{"formula": "soluble anhydrite (CaSO4)", "sg": "P6222", "xc": "r²SCAN+rVV10", "lattice thermal conductivity in its best direction at 300 K by the Boltzmann equation in r2SCAN [W/(m K)]": 3.88}
{"formula": "ZnMg3Te4", "sg": "I-42m", "case": "temperature: 300", "xc": "r²SCAN", "lattice thermal conductivity in its best direction at 300 K by the Boltzmann equation in r2SCAN [W/(m K)]": 12.16, "mean lattice thermal conductivity with one isotope of each element at 300 K by the Boltzmann equation in r2SCAN [W/(m K)]": 12.56, "share of the heat-carrying phonons' scattering that is by four-phonon collisions at 300 K by the Boltzmann equation in r2SCAN [%]": 17.1, "free path beyond which half of the heat is carried at 300 K by the Boltzmann equation in r2SCAN [nm]": 234.8, "lattice thermal conductivity along a at 300 K by the Boltzmann equation in r2SCAN [W/(m K)]": 12.16, "lattice thermal conductivity along b at 300 K by the Boltzmann equation in r2SCAN [W/(m K)]": 12.16}
{"formula": "γ-Ca2GeO4", "xc": "r²SCAN", "lattice thermal conductivity in its best direction at 300 K by the Boltzmann equation in r2SCAN [W/(m K)]": 8.08}
{"formula": "wurtz-kesterite SnZnLi2S4", "xc": "r²SCAN", "lattice thermal conductivity in its best direction at 300 K by the Boltzmann equation in r2SCAN [W/(m K)]": 8.81}